First-principles data

When tetragonal AuCu₄ in No. 139 is calculated with DFT (PBEsol), the elastic constant C33 is 167.2 GPa, the elastic constant C44 is 84.83 GPa, the Poisson's ratio (Hill average) is 0.391, the longitudinal speed of sound in a polycrystal is 4.283 km/s, the transverse speed of sound in a polycrystal is 1.816 km/s and the elastic Debye temperature is 262.9 K.
When FeCu2Al4 in I4/mmm is calculated with HSE06 hybrid DFT, the elastic constant C33 is 196.8 GPa, the elastic constant C44 is 88.67 GPa and the Poisson's ratio (Hill average) is 0.246.
We ran DFT (PBEsol) on hexagonal Hf₃Zr₃CoSb₂ in No. 189 and found that its elastic constant C33 is 206.6 GPa, its elastic constant C44 is 93.05 GPa and its Poisson's ratio (Hill average) is 0.253.
When tetragonal Pd₆AgBi in No. 123 is calculated with r2SCAN meta-GGA, the elastic constant C33 is 172.5 GPa, the elastic constant C44 is 52.75 GPa, the Poisson's ratio (Hill average) is 0.404, the longitudinal speed of sound in a polycrystal is 3.977 km/s, the transverse speed of sound in a polycrystal is 1.594 km/s and the elastic Debye temperature is 212.0 K.
When tetragonal MgScHf in No. 129 is calculated with DFT (PBEsol), the elastic constant C33 is 87.79 GPa, the elastic constant C44 is 56.15 GPa, the Poisson's ratio (Hill average) is 0.247, the longitudinal speed of sound in a polycrystal is 4.284 km/s, the transverse speed of sound in a polycrystal is 2.482 km/s and the elastic Debye temperature is 291.8 K.
When hexagonal Nb₄SnC₂P in No. 187 is calculated with DFT (PBEsol), the elastic constant C33 is 320.2 GPa, the elastic constant C44 is 130.8 GPa, the Poisson's ratio (Hill average) is 0.272, the longitudinal speed of sound in a polycrystal is 6.630 km/s, the transverse speed of sound in a polycrystal is 3.713 km/s and the elastic Debye temperature is 505.3 K.
We ran GAM on tetragonal YZn₂Al₂ in No. 139 and found that its elastic constant C33 is 135.1 GPa, its elastic constant C44 is 82.09 GPa and its Poisson's ratio (Hill average) is 0.243.
When W5Ge4Si6 in I4mm is calculated with r2SCAN meta-GGA, the elastic constant C33 is 500.4 GPa, the elastic constant C44 is 198.7 GPa and the Poisson's ratio (Hill average) is 0.164.